Relaxed structures from a DFT study of Ru(cyclo[CH2CHCHCHCHCH]) adsorbed on Ru(10-15) precovered with 11.8 O per nm²

They can include metastable forms and reference structures, such as a clean host or a free molecule. Learned potentials proposed many of the starting structures, and made any amorphous part.

A slab (C6H7O16Ru81), relaxed in rev-vdW-DF2 with the first 40 atoms held:
110
Lattice="12.5651 0 0 -1.1695 10.7792 0 0 0 25" pbc="T T F"
Ru 6.883 0.747 6
Ru 6.591 3.442 6
Ru 6.299 6.136 6
Ru 6.006 8.831 6
Ru 0.308 0.034 6.134
Ru 0.016 2.728 6.134
Ru -0.276 5.423 6.134
Ru -0.569 8.118 6.134
Ru 4.544 1.856 6.803
Ru 4.252 4.551 6.803
Ru 3.96 7.246 6.803
Ru 3.667 9.941 6.803
Ru 10.535 1.143 6.937
Ru 10.242 3.838 6.937
Ru 9.95 6.533 6.937
Ru 9.657 9.227 6.937
Ru 2.498 0.271 7.607
Ru 2.205 2.966 7.607
Ru 1.913 5.661 7.607
Ru 1.621 8.355 7.607
Ru 8.196 2.252 7.741
Ru 7.903 4.947 7.741
Ru 7.611 7.642 7.741
Ru 7.318 10.337 7.741
Ru 0.159 1.381 8.411
Ru -0.134 4.075 8.411
Ru -0.426 6.77 8.411
Ru -0.718 9.465 8.411
Ru 6.149 0.667 8.544
Ru 5.857 3.362 8.544
Ru 5.564 6.057 8.544
Ru 5.272 8.752 8.544
Ru 10.385 2.49 9.214
Ru 10.092 5.185 9.214
Ru 9.8 7.88 9.214
Ru 9.508 10.574 9.214
Ru 3.81 1.777 9.348
Ru 3.518 4.471 9.348
Ru 3.225 7.166 9.348
Ru 2.933 9.861 9.348
Ru 8.35 0.913 9.985
Ru 8.07 3.591 9.992
Ru 7.782 6.292 9.995
Ru 7.485 8.992 9.977
Ru 1.753 0.201 10.132
Ru 1.462 2.899 10.124
Ru 1.149 5.578 10.114
Ru 0.866 8.258 10.08
Ru 5.989 2.003 10.811
Ru 5.661 4.691 10.803
Ru 5.364 7.406 10.796
Ru 5.114 10.097 10.807
Ru 11.971 1.302 10.927
Ru 11.704 3.977 10.927
Ru 11.417 6.696 10.932
Ru 11.092 9.391 10.926
Ru 3.877 0.431 11.541
Ru 3.378 5.811 11.615
Ru 3.653 3.114 11.689
Ru 3.112 8.521 11.653
Ru 9.672 2.4 11.817
Ru 9.398 5.115 11.805
Ru 9.13 7.797 11.808
Ru 8.775 10.502 11.805
Ru 1.571 1.542 12.443
Ru 1.273 4.195 12.39
Ru 0.966 6.984 12.381
Ru 0.669 9.638 12.39
Ru 6.98 6.209 12.451
Ru 6.653 8.86 12.546
Ru 7.477 0.798 12.626
Ru 7.196 3.528 12.57
O 9.32 1.005 13.206
O 9.043 3.714 13.184
O 8.733 6.396 13.224
O 8.488 9.095 13.182
Ru 11.099 10.718 13.23
Ru 11.914 2.735 13.257
Ru 5.057 4.586 13.324
Ru 11.653 5.373 13.266
O 2.217 5.701 13.286
Ru 4.811 7.361 13.31
Ru 11.329 8.018 13.296
O 1.993 8.45 13.335
O 4.296 0.403 13.484
Ru 5.349 2.096 13.508
Ru 4.573 9.885 13.463
O 1.593 0.157 13.919
Ru 2.963 3.129 14.255
O 6.592 0.741 14.437
O 6.388 3.478 14.425
O 5.818 8.745 14.419
O 11.602 1.297 14.464
O 11.468 3.99 14.614
O 4.883 6.015 14.616
O 11.26 6.656 14.634
O 10.781 9.314 14.552
H 3.008 0.594 15.653
H 0.782 1.722 15.679
C 2.965 1.652 15.912
C 1.692 2.285 15.898
H 0.674 4.209 15.903
H 2.858 5.505 15.947
C 1.632 3.696 15.996
C 2.856 4.422 16.074
C 4.066 3.713 16.201
H 4.997 4.278 16.194
H 5.041 1.815 16.478
C 4.075 2.291 16.7
H 3.922 2.225 17.798

A slab (C6H7O16Ru81), relaxed in rev-vdW-DF2 with the first 40 atoms held:
110
Lattice="12.5651 0 0 -1.1695 10.7792 0 0 0 25" pbc="T T F"
Ru 6.883 0.747 6
Ru 6.591 3.442 6
Ru 6.299 6.136 6
Ru 6.006 8.831 6
Ru 0.308 0.034 6.134
Ru 0.016 2.728 6.134
Ru -0.276 5.423 6.134
Ru -0.569 8.118 6.134
Ru 4.544 1.856 6.803
Ru 4.252 4.551 6.803
Ru 3.96 7.246 6.803
Ru 3.667 9.941 6.803
Ru 10.535 1.143 6.937
Ru 10.242 3.838 6.937
Ru 9.95 6.533 6.937
Ru 9.657 9.227 6.937
Ru 2.498 0.271 7.607
Ru 2.205 2.966 7.607
Ru 1.913 5.661 7.607
Ru 1.621 8.355 7.607
Ru 8.196 2.252 7.741
Ru 7.903 4.947 7.741
Ru 7.611 7.642 7.741
Ru 7.318 10.337 7.741
Ru 0.159 1.381 8.411
Ru -0.134 4.075 8.411
Ru -0.426 6.77 8.411
Ru -0.718 9.465 8.411
Ru 6.149 0.667 8.544
Ru 5.857 3.362 8.544
Ru 5.564 6.057 8.544
Ru 5.272 8.752 8.544
Ru 10.385 2.49 9.214
Ru 10.092 5.185 9.214
Ru 9.8 7.88 9.214
Ru 9.508 10.574 9.214
Ru 3.81 1.777 9.348
Ru 3.518 4.471 9.348
Ru 3.225 7.166 9.348
Ru 2.933 9.861 9.348
Ru 8.364 0.908 9.995
Ru 8.05 3.592 9.986
Ru 7.771 6.297 9.982
Ru 7.475 8.988 9.975
Ru 1.753 0.187 10.125
Ru 1.456 2.875 10.099
Ru 1.177 5.568 10.116
Ru 0.861 8.296 10.089
Ru 5.974 2.009 10.802
Ru 5.697 4.701 10.799
Ru 5.399 7.409 10.805
Ru 5.113 10.082 10.805
Ru 11.994 1.313 10.926
Ru 11.668 3.995 10.927
Ru 11.107 9.382 10.917
Ru 11.403 6.698 10.961
Ru 3.863 0.415 11.54
Ru 3.3 5.794 11.546
Ru 3.097 8.515 11.645
Ru 3.613 3.115 11.676
Ru 9.668 2.409 11.806
Ru 9.347 5.111 11.806
Ru 9.115 7.776 11.808
Ru 8.819 10.52 11.797
Ru 1.6 1.592 12.329
Ru 1.245 4.265 12.43
Ru 0.983 6.836 12.384
Ru 0.661 9.675 12.443
Ru 7.492 0.803 12.599
Ru 7.204 3.493 12.573
Ru 6.9 6.195 12.599
Ru 6.722 8.899 12.557
Ru 12.24 0.074 13.187
O 9.327 1.018 13.204
O 9.04 3.71 13.184
O 8.734 6.382 13.212
O 8.578 9.109 13.195
Ru 11.924 2.585 13.263
Ru 11.649 5.37 13.271
Ru 11.331 7.97 13.276
O 1.954 8.378 13.269
Ru 4.822 7.452 13.431
Ru 4.562 9.909 13.423
O 4.214 0.343 13.505
Ru 5.314 2.026 13.468
Ru 5.051 4.499 13.485
O 3.651 5.909 13.517
O 0.985 5.559 13.96
Ru 2.956 3.005 14.213
O -0.371 9.503 14.188
O 6.572 0.727 14.413
O 6.366 3.386 14.412
O 6.019 6.071 14.404
O 5.851 8.808 14.381
O 11.305 3.897 14.487
O 11.819 1.192 14.646
O 11.013 6.743 14.597
H 1.22 1.113 15.681
H 3.651 0.567 15.783
H 0.495 3.516 15.841
H 2.264 5.298 15.849
C 1.958 1.887 15.896
C 1.546 3.245 15.945
C 3.338 1.595 15.97
C 2.552 4.259 16.008
C 3.903 3.893 16.161
H 4.655 4.686 16.188
H 5.311 2.295 16.494
C 4.26 2.533 16.707
H 4.131 2.481 17.809

A slab (C6H7O16Ru81), relaxed in rev-vdW-DF2 with the first 40 atoms held:
110
Lattice="12.5651 0 0 -1.1695 10.7792 0 0 0 25" pbc="T T F"
Ru 6.883 0.747 6
Ru 6.591 3.442 6
Ru 6.299 6.136 6
Ru 6.006 8.831 6
Ru 0.308 0.034 6.134
Ru 0.016 2.728 6.134
Ru -0.276 5.423 6.134
Ru -0.569 8.118 6.134
Ru 4.544 1.856 6.803
Ru 4.252 4.551 6.803
Ru 3.96 7.246 6.803
Ru 3.667 9.941 6.803
Ru 10.535 1.143 6.937
Ru 10.242 3.838 6.937
Ru 9.95 6.533 6.937
Ru 9.657 9.227 6.937
Ru 2.498 0.271 7.607
Ru 2.205 2.966 7.607
Ru 1.913 5.661 7.607
Ru 1.621 8.355 7.607
Ru 8.196 2.252 7.741
Ru 7.903 4.947 7.741
Ru 7.611 7.642 7.741
Ru 7.318 10.337 7.741
Ru 0.159 1.381 8.411
Ru -0.134 4.075 8.411
Ru -0.426 6.77 8.411
Ru -0.718 9.465 8.411
Ru 6.149 0.667 8.544
Ru 5.857 3.362 8.544
Ru 5.564 6.057 8.544
Ru 5.272 8.752 8.544
Ru 10.385 2.49 9.214
Ru 10.092 5.185 9.214
Ru 9.8 7.88 9.214
Ru 9.508 10.574 9.214
Ru 3.81 1.777 9.348
Ru 3.518 4.471 9.348
Ru 3.225 7.166 9.348
Ru 2.933 9.861 9.348
Ru 8.359 0.918 9.982
Ru 8.069 3.603 9.997
Ru 7.78 6.29 9.989
Ru 7.491 8.994 9.972
Ru 1.745 0.203 10.117
Ru 1.46 2.871 10.129
Ru 1.152 5.579 10.09
Ru 0.864 8.259 10.106
Ru 5.99 2.012 10.818
Ru 5.692 4.706 10.824
Ru 5.369 7.383 10.804
Ru 5.076 10.112 10.804
Ru 11.979 1.302 10.913
Ru 11.681 3.99 10.917
Ru 11.401 6.69 10.93
Ru 11.105 9.397 10.949
Ru 3.562 3.107 11.55
Ru 3.984 0.44 11.644
Ru 3.092 8.51 11.636
Ru 3.399 5.814 11.68
Ru 9.676 2.45 11.803
Ru 9.374 5.097 11.811
Ru 9.108 7.841 11.797
Ru 8.836 10.467 11.802
Ru 1.271 4.243 12.322
Ru 1.508 1.603 12.435
Ru 0.991 6.921 12.398
Ru 6.72 8.914 12.396
Ru 0.707 9.55 12.37
Ru 7.534 0.788 12.56
Ru 7.194 3.51 12.641
Ru 6.93 6.246 12.561
O 9.408 1.02 13.178
Ru 11.935 2.781 13.206
O 9.041 3.717 13.231
O 8.784 6.433 13.182
Ru 11.063 10.654 13.247
O 2.826 0.336 13.266
Ru 11.622 5.346 13.28
O 2.25 5.615 13.346
Ru 4.814 7.319 13.33
Ru 11.358 8.03 13.311
O 2.004 8.371 13.334
Ru 4.516 10.065 13.32
O 8.501 9.118 13.356
Ru 5.43 1.821 13.466
O 3.976 3.163 13.506
Ru 5.113 4.79 13.479
O 0.505 1.433 14.196
O 6.688 0.688 14.422
O 6.096 6.17 14.432
O 6.313 3.413 14.457
O 11.336 6.672 14.646
O 4.597 8.689 14.633
O 11.63 3.919 14.659
O 11.436 9.448 14.761
Ru 9.494 9.374 15.129
H 6.758 10.271 15.691
H 7.085 7.798 15.769
C 7.617 9.843 16.212
C 7.818 8.449 16.252
H 9.741 1.016 16.484
C 8.67 10.717 16.621
H 9.079 6.828 16.895
C 10.03 8.739 17.115
C 9.899 10.151 17.095
H 11.934 0.022 17.237
C 8.816 7.847 17.216
H 11.023 8.312 17.271
H 8.412 7.776 18.247

A slab (C6H7O16Ru81), relaxed in rev-vdW-DF2 with the first 40 atoms held:
110
Lattice="12.5651 0 0 -1.1695 10.7792 0 0 0 25" pbc="T T F"
Ru 6.883 0.747 6
Ru 6.591 3.442 6
Ru 6.299 6.136 6
Ru 6.006 8.831 6
Ru 0.308 0.034 6.134
Ru 0.016 2.728 6.134
Ru -0.276 5.423 6.134
Ru -0.569 8.118 6.134
Ru 4.544 1.856 6.803
Ru 4.252 4.551 6.803
Ru 3.96 7.246 6.803
Ru 3.667 9.941 6.803
Ru 10.535 1.143 6.937
Ru 10.242 3.838 6.937
Ru 9.95 6.533 6.937
Ru 9.657 9.227 6.937
Ru 2.498 0.271 7.607
Ru 2.205 2.966 7.607
Ru 1.913 5.661 7.607
Ru 1.621 8.355 7.607
Ru 8.196 2.252 7.741
Ru 7.903 4.947 7.741
Ru 7.611 7.642 7.741
Ru 7.318 10.337 7.741
Ru 0.159 1.381 8.411
Ru -0.134 4.075 8.411
Ru -0.426 6.77 8.411
Ru -0.718 9.465 8.411
Ru 6.149 0.667 8.544
Ru 5.857 3.362 8.544
Ru 5.564 6.057 8.544
Ru 5.272 8.752 8.544
Ru 10.385 2.49 9.214
Ru 10.092 5.185 9.214
Ru 9.8 7.88 9.214
Ru 9.508 10.574 9.214
Ru 3.81 1.777 9.348
Ru 3.518 4.471 9.348
Ru 3.225 7.166 9.348
Ru 2.933 9.861 9.348
Ru 8.356 0.92 9.985
Ru 8.073 3.6 10.002
Ru 7.78 6.289 9.986
Ru 7.494 8.99 9.98
Ru 1.75 0.198 10.112
Ru 1.464 2.872 10.127
Ru 1.15 5.58 10.096
Ru 0.865 8.259 10.103
Ru 5.989 2.007 10.817
Ru 5.694 4.705 10.825
Ru 5.368 7.381 10.803
Ru 5.074 10.108 10.802
Ru 11.974 1.311 10.893
Ru 11.682 3.988 10.926
Ru 11.402 6.696 10.931
Ru 11.11 9.403 10.936
Ru 3.569 3.11 11.547
Ru 3.982 0.435 11.635
Ru 3.089 8.5 11.637
Ru 3.404 5.812 11.676
Ru 9.683 2.438 11.819
Ru 9.374 5.096 11.821
Ru 9.108 7.846 11.816
Ru 8.828 10.469 11.779
Ru 1.276 4.232 12.326
Ru 1.516 1.595 12.426
Ru 0.974 6.928 12.406
Ru 6.71 8.916 12.404
Ru 0.712 9.537 12.379
Ru 7.522 0.777 12.568
Ru 7.193 3.501 12.643
Ru 6.93 6.244 12.561
Ru 11.947 2.767 13.214
O 9.041 3.706 13.234
O 8.78 6.43 13.184
Ru 11.072 10.697 13.194
O 2.834 0.331 13.262
O 9.402 0.968 13.266
Ru 11.629 5.346 13.29
O 2.244 5.614 13.336
Ru 4.815 7.318 13.331
Ru 11.33 8.027 13.287
O 2.006 8.358 13.345
Ru 4.504 10.054 13.318
O 8.435 9.149 13.379
Ru 5.413 1.821 13.456
O 3.967 3.17 13.508
Ru 5.115 4.791 13.482
O 0.548 1.437 14.204
O 6.655 0.68 14.417
O 6.099 6.173 14.43
O 6.31 3.401 14.459
O 11.267 6.701 14.627
O 4.572 8.685 14.637
O 11.635 3.924 14.663
O 10.913 9.469 14.708
Ru 9.117 10.421 14.907
H 8.031 1.241 16.068
H 10.352 2.234 16.148
H 6.604 9.533 16.146
C 8.879 0.618 16.356
C 10.196 1.189 16.431
C 7.562 9.991 16.408
H 8.686 8.127 16.482
H 12.292 0.74 16.62
C 8.748 9.21 16.621
C 11.28 0.34 16.728
H 10.771 9.17 17.343
C 9.879 9.803 17.439
H 9.65 9.913 18.517

A slab (C6H7O16Ru81), relaxed in rev-vdW-DF2 with the first 40 atoms held:
110
Lattice="12.5651 0 0 -1.1695 10.7792 0 0 0 25" pbc="T T F"
Ru 6.883 0.747 6
Ru 6.591 3.442 6
Ru 6.299 6.136 6
Ru 6.006 8.831 6
Ru 0.308 0.034 6.134
Ru 0.016 2.728 6.134
Ru -0.276 5.423 6.134
Ru -0.569 8.118 6.134
Ru 4.544 1.856 6.803
Ru 4.252 4.551 6.803
Ru 3.96 7.246 6.803
Ru 3.667 9.941 6.803
Ru 10.535 1.143 6.937
Ru 10.242 3.838 6.937
Ru 9.95 6.533 6.937
Ru 9.657 9.227 6.937
Ru 2.498 0.271 7.607
Ru 2.205 2.966 7.607
Ru 1.913 5.661 7.607
Ru 1.621 8.355 7.607
Ru 8.196 2.252 7.741
Ru 7.903 4.947 7.741
Ru 7.611 7.642 7.741
Ru 7.318 10.337 7.741
Ru 0.159 1.381 8.411
Ru -0.134 4.075 8.411
Ru -0.426 6.77 8.411
Ru -0.718 9.465 8.411
Ru 6.149 0.667 8.544
Ru 5.857 3.362 8.544
Ru 5.564 6.057 8.544
Ru 5.272 8.752 8.544
Ru 10.385 2.49 9.214
Ru 10.092 5.185 9.214
Ru 9.8 7.88 9.214
Ru 9.508 10.574 9.214
Ru 3.81 1.777 9.348
Ru 3.518 4.471 9.348
Ru 3.225 7.166 9.348
Ru 2.933 9.861 9.348
Ru 8.358 0.918 9.996
Ru 8.071 3.601 9.993
Ru 7.772 6.288 9.996
Ru 7.475 8.988 9.997
Ru 1.747 0.203 10.118
Ru 1.161 5.576 10.111
Ru 0.867 8.271 10.104
Ru 1.47 2.888 10.158
Ru 5.972 2.01 10.83
Ru 5.671 4.695 10.817
Ru 5.364 7.41 10.841
Ru 5.064 10.086 10.818
Ru 11.982 1.311 10.909
Ru 11.706 3.988 10.915
Ru 11.396 6.683 10.92
Ru 11.106 9.39 10.92
Ru 3.964 0.426 11.629
Ru 3.386 5.827 11.624
Ru 3.662 3.135 11.687
Ru 3.125 8.529 11.661
Ru 9.688 2.425 11.804
Ru 9.395 5.105 11.825
Ru 9.119 7.787 11.797
Ru 8.843 10.498 11.797
Ru 1.557 1.586 12.42
Ru 1.283 4.192 12.418
Ru 0.953 6.98 12.37
Ru 0.672 9.572 12.358
Ru 7.577 0.809 12.518
Ru 6.97 6.233 12.462
Ru 7.188 3.497 12.582
Ru 6.678 8.89 12.552
O 9.396 1.04 13.186
Ru 11.934 2.701 13.238
O 9.04 3.704 13.204
O 8.742 6.399 13.238
O 8.539 9.073 13.192
O 2.793 0.296 13.281
Ru 11.646 5.374 13.259
O 2.205 5.729 13.275
Ru 11.357 8.052 13.3
O 1.971 8.423 13.337
Ru 11.071 10.693 13.25
Ru 5.317 2.019 13.368
Ru 5.082 4.558 13.352
Ru 4.803 7.309 13.379
Ru 4.447 10.034 13.453
O 6.304 10.245 14
Ru 2.955 3.017 14.282
O 11.649 1.251 14.489
O 6.338 3.397 14.452
O 11.398 3.962 14.565
O 11.325 6.668 14.633
O 5.139 0.634 14.679
O 4.954 5.937 14.683
O 4.331 8.564 14.714
O 11.077 9.39 14.653
H 2.756 5.594 15.644
H 0.437 2.044 15.701
C 1.379 2.553 15.909
H 0.503 4.514 15.936
C 2.663 4.538 15.897
H 2.5 0.676 15.958
C 2.532 1.762 16.073
C 3.848 3.817 16.197
H 4.818 4.312 16.225
C 3.779 2.408 16.313
C 1.356 3.983 16.377
H 4.683 1.822 16.466
H 1.242 4.059 17.48

A slab (O16Ru80), relaxed in rev-vdW-DF2 with the first 40 atoms held:
96
Lattice="12.5651 0 0 -1.1695 10.7792 0 0 0 25" pbc="T T F"
Ru 6.883 0.747 6
Ru 6.591 3.442 6
Ru 6.299 6.136 6
Ru 6.006 8.831 6
Ru 0.308 0.034 6.134
Ru 0.016 2.728 6.134
Ru -0.276 5.423 6.134
Ru -0.569 8.118 6.134
Ru 4.544 1.856 6.803
Ru 4.252 4.551 6.803
Ru 3.96 7.246 6.803
Ru 3.667 9.941 6.803
Ru 10.535 1.143 6.937
Ru 10.242 3.838 6.937
Ru 9.95 6.533 6.937
Ru 9.657 9.227 6.937
Ru 2.498 0.271 7.607
Ru 2.205 2.966 7.607
Ru 1.913 5.661 7.607
Ru 1.621 8.355 7.607
Ru 8.196 2.252 7.741
Ru 7.903 4.947 7.741
Ru 7.611 7.642 7.741
Ru 7.318 10.337 7.741
Ru 0.159 1.381 8.411
Ru -0.134 4.075 8.411
Ru -0.426 6.77 8.411
Ru -0.718 9.465 8.411
Ru 6.149 0.667 8.544
Ru 5.857 3.362 8.544
Ru 5.564 6.057 8.544
Ru 5.272 8.752 8.544
Ru 10.385 2.49 9.214
Ru 10.092 5.185 9.214
Ru 9.8 7.88 9.214
Ru 9.508 10.574 9.214
Ru 3.81 1.777 9.348
Ru 3.518 4.471 9.348
Ru 3.225 7.166 9.348
Ru 2.933 9.861 9.348
Ru 8.368 0.909 9.99
Ru 8.058 3.594 9.976
Ru 7.769 6.3 9.98
Ru 7.47 8.991 9.979
Ru 1.758 0.183 10.132
Ru 1.453 2.877 10.088
Ru 1.169 5.575 10.104
Ru 0.856 8.292 10.088
Ru 5.977 2.013 10.797
Ru 5.701 4.706 10.791
Ru 5.397 7.416 10.805
Ru 5.109 10.089 10.805
Ru 11.996 1.306 10.947
Ru 11.662 3.999 10.928
Ru 11.102 9.366 10.921
Ru 11.397 6.7 10.977
Ru 3.292 5.784 11.539
Ru 3.876 0.426 11.571
Ru 3.604 3.112 11.619
Ru 3.083 8.517 11.633
Ru 9.672 2.408 11.81
Ru 9.35 5.106 11.807
Ru 9.098 7.774 11.813
Ru 8.815 10.518 11.803
Ru 1.61 1.594 12.295
Ru 1.242 4.249 12.357
Ru 0.987 6.811 12.4
Ru 0.68 9.66 12.424
Ru 7.518 0.818 12.616
Ru 7.227 3.506 12.554
Ru 6.877 6.2 12.615
Ru 6.689 8.909 12.565
Ru 12.25 0.068 13.201
O 9.359 1.019 13.223
O 9.06 3.709 13.195
O 8.713 6.379 13.205
O 8.549 9.107 13.198
Ru 11.97 2.574 13.291
Ru 11.673 5.311 13.276
Ru 11.308 7.949 13.332
O 1.954 8.364 13.257
Ru 5.32 2.009 13.395
Ru 5.058 4.492 13.417
Ru 4.784 7.471 13.435
Ru 4.51 9.978 13.409
O 3.659 5.872 13.495
O 4.099 0.421 13.589
O 1.026 5.481 13.944
O -0.368 9.451 14.143
O 6.559 0.732 14.402
O 6.319 3.371 14.37
O 5.989 6.085 14.392
O 5.78 8.852 14.372
O 11.344 3.865 14.509
O 10.89 6.669 14.539
O 12.071 1.216 14.676
